Computed values

Calculations on the Zr-Au-Zn compound ZrAuZn in P-6m2 with r²SCAN yield a first-neighbor distance r(Au–Zn) of 2.61 Å and a first-neighbor distance r(Zr–Zr) of 2.99 Å. Calculations on NH₄NbO(C₂O₄)₂·4H₂O in P2₁/m with r2SCAN+rVV10 yield a first-neighbor distance r(H–O) of 0.97 Å, a first-neighbor distance r(N–H) of 1.02 Å, a first-neighbor distance r(C–O) of 1.22 Å and a first-neighbor distance r(Nb–O) of 1.71 Å. With r²SCAN, we obtain for the strontium platinum gallium germanide SrPtGa₂Ge in Imm2 a first-neighbor distance r(Pt–Ga) of 2.56 Å, a first-neighbor distance r(Ga–Ga) of 2.57 Å, a first-neighbor distance r(Ga–Ge) of 2.57 Å and a first-neighbor distance r(Sr–Ge) of 3.30 Å. Calculations on the rubidium protactinium uranium sulfide Rb₄Pa₃US₁₂ in Im-3m with r2SCAN+rVV10 yield a first-neighbor distance r(U–S) of 2.60 Å, a first-neighbor distance r(Pa–S) of 2.61 Å and a first-neighbor distance r(Rb–S) of 3.69 Å. With r²SCAN, we obtain for the Zr-Cu-Al compound ZrCu₇Al₅ in Imm2 a first-neighbor distance r(Cu–Cu) of 2.44 Å, a first-neighbor distance r(Cu–Al) of 2.47 Å and a first-neighbor distance r(Zr–Al) of 2.88 Å. Calculations on Ti2Nb5Mo in I4/mmm with r²SCAN yield a first-neighbor distance r(Nb–Mo) of 2.79 Å, a first-neighbor distance r(Nb–Nb) of 2.79 Å and a first-neighbor distance r(Ti–Nb) of 2.87 Å. With r²SCAN, we obtain for the magnesium scandium selenide MgSc₄Se₅ in I4/m a first-neighbor distance r(Mg–Se) of 2.68 Å and a first-neighbor distance r(Sc–Se) of 2.70 Å. Calculations on the cesium lanthanum iodide Cs₄LaI₇ in C2/m with r2SCAN+rVV10 yield a first-neighbor distance r(La–I) of 3.11 Å and a first-neighbor distance r(Cs–I) of 3.70 Å. Calculations on the lanthanum yttrium copper germanide LaY₂Cu₄Ge₄ in Immm with r²SCAN yield a first-neighbor distance r(Ge–Ge) of 2.49 Å, a first-neighbor distance r(Cu–Ge) of 2.54 Å, a first-neighbor distance r(Y–Ge) of 2.97 Å and a first-neighbor distance r(La–Ge) of 3.01 Å. Calculations on C5H11CuN3O3 in P-1 with r2SCAN+rVV10 yield a first-neighbor distance r(N–H) of 1.01 Å, a first-neighbor distance r(C–H) of 1.09 Å, a first-neighbor distance r(C–N) of 1.31 Å, a first-neighbor distance r(C–O) of 1.35 Å and a first-neighbor distance r(Cu–N) of 1.91 Å. Calculations on the titanium platinum indium antimonide Ti₂Pt₂InSb in I-42d with r²SCAN yield a first-neighbor distance r(Pt–Sb) of 2.66 Å, a first-neighbor distance r(Ti–Pt) of 2.67 Å and a first-neighbor distance r(Pt–In) of 2.70 Å. With r²SCAN, we obtain for the potassium copper plutonium oxide K₂CuPu₃O₁₂ in C2/m a first-neighbor distance r(Pu–O) of 1.76 Å, a first-neighbor distance r(Cu–O) of 1.90 Å and a first-neighbor distance r(K–O) of 2.65 Å. Calculations on the calcium lanthanum rhodium oxide Ca₂LaRhO₆ in P2₁/c with r²SCAN yield a first-neighbor distance r(Rh–O) of 1.94 Å, a first-neighbor distance r(La–O) of 2.30 Å and a first-neighbor distance r(Ca–O) of 2.31 Å. With r2SCAN+rVV10, we obtain for C17H15ClN2O5 in P-1 a first-neighbor distance r(C–H) of 1.08 Å, a first-neighbor distance r(C–O) of 1.20 Å, a first-neighbor distance r(O–N) of 1.22 Å, a first-neighbor distance r(C–N) of 1.28 Å, a first-neighbor distance r(C–C) of 1.38 Å and a first-neighbor distance r(C–Cl) of 1.74 Å. Calculations on antimony arsenide in R-3m with r2SCAN+rVV10 yield a first-neighbor distance r(Sb–As) of 2.71 Å. With r2SCAN+rVV10, we obtain for Tl3TmBi2Se6 in C2/m a first-neighbor distance r(Tm–Se) of 2.84 Å, a first-neighbor distance r(Bi–Se) of 2.94 Å and a first-neighbor distance r(Tl–Se) of 3.24 Å. With r²SCAN, we obtain for Yb2RhOsO6 in C2/m a first-neighbor distance r(Os–O) of 1.98 Å, a first-neighbor distance r(Rh–O) of 2.04 Å and a first-neighbor distance r(Yb–O) of 2.23 Å. With r²SCAN, we obtain for ScNiPtCu in Pmmm a first-neighbor distance r(Pt–Cu) of 2.67 Å and a first-neighbor distance r(Sc–Ni) of 2.67 Å. Calculations on the Zn-In-Ga compound ZnIn₂Ga₂ in P4/mbm with r²SCAN yield a first-neighbor distance r(Zn–Ga) of 2.57 Å and a first-neighbor distance r(In–Ga) of 2.98 Å. With r2SCAN+rVV10, we obtain for Y3SbAs2 in P-3m1 a first-neighbor distance r(Y–As) of 2.91 Å and a first-neighbor distance r(Y–Sb) of 3.06 Å. Calculations on W2MoAl8 in C2/m with r²SCAN yield a first-neighbor distance r(W–Al) of 2.56 Å, a first-neighbor distance r(Mo–Al) of 2.63 Å and a first-neighbor distance r(Al–Al) of 2.66 Å. Calculations on LaCrN2H in P4/mmm with r²SCAN yield a first-neighbor distance r(Cr–H) of 1.80 Å, a first-neighbor distance r(Cr–N) of 1.95 Å and a first-neighbor distance r(La–N) of 2.65 Å. With r²SCAN, we obtain for the Ti-Cu-Zn compound Ti₂CuZn in Fm-3m a first-neighbor distance r(Ti–Cu) of 2.69 Å and a first-neighbor distance r(Ti–Zn) of 2.69 Å. With r2SCAN+rVV10, we obtain for the potassium thallium copper bromide KTl₂Cu₂Br₇ in I4/mmm a first-neighbor distance r(Cu–Br) of 2.51 Å, a first-neighbor distance r(Tl–Br) of 3.23 Å and a first-neighbor distance r(K–Br) of 3.52 Å.